{"compound": "Ge1 N8 Si4 Sn1", "space_group": "Pm", "method": "r²SCAN", "E_form [eV/atom]": -0.78}
{"compound": "ordered Sn0.25Si0.75O2", "space_group": "Immm", "system": "(010) in-plane biaxial strain of +1.5%", "method": "rigid-ion Morse (force field)", "strain energy E_s [meV per atom]": 6.188, "average in-plane normal stress (+ tensile, − compressive) [GPa]": 6.993}